DFT results

1. C₂TaZr (P4/mmm, no. 123): LDA near-Fermi-level density of states (DOS, window half-width ≈ 0.2 eV) 0.281 states/eV per atom, mean Fermi velocity ⟨vF⟩ 7.413 10⁵ m/s
2. Fe₅Mo₃ (Im3̄m, no. 229), biaxially strained by +3.6% in the (111) plane: PBE mean atomic volume 14 Å³/atom
3. CGe₃ (P3̄m1, no. 164): LDA mean atomic volume 17 Å³/atom
4. O₄SiSn (C2, no. 5): PBE+D3(BJ) (remark: doubtful) hole eff. mass (directional harmonic avg.) 6.622 m0
5. layered hexagonal AlN (P63/mmc), at 10 GPa: PBEsol minimum optical phonon frequency ω_min at the Γ point (imaginary modes negative) 343.9 1/cm
6. NiPtSi₂ (Pmc2₁, no. 26), under biaxial strain of -2.4% in the (100) plane, other dimensions fixed: PBE near-Fermi-level density of states (DOS, window half-width ≈ 0.2 eV) 0.224 states/eV per atom, avg. in-plane stress (+ = tension) -10.26 GPa
7. Cd2Zn2S3Te (P3m1): PBE+D3 theoretical band-gap energy 0.0 eV
8. Cu2CaSnSe4 (I-42m): PET-OMAD-S+D3(BJ) (machine-learned potential) (remark: doubtful: it relaxed to a cell whose proportions differ from the given one's by over 8%) E_form -0.6 eV per atom
9. CNa₂O₃ (C2/m, no. 12), biaxially strained by -1.5% in the (001) plane: PBEsol electron effective mass m* 0.62 m0
10. Al₂B₃N₄P (Cm, no. 8), at a pressure of 3 GPa: rev-vdW-DF2 d_max from B to its first coordination shell 1.405 Å, volume strain εV -4.164 %
11. HfO₆Sr₂Ti (Fm3̄m, no. 225), biaxially strained by +0.8% in the (111) plane: PBE electron effective mass m* 0.66 m0
12. Cr₉K₂O₁₉ (C2/m, no. 12): PBE+U mean atomic volume 12 Å³/atom